DFT results

Q: What does HSE06 (CP2K, on relaxed structures, arrangements: 3, auxiliary basis: admm-tz2p) give for Si hopping along Si¹⁺-O-Si³⁺ at a Si(110)/SiO2 interface, model C (across 29: Si-O-Si 144°) at +3.2% strain?
A: The reaction energy of the hop is 0.830 eV.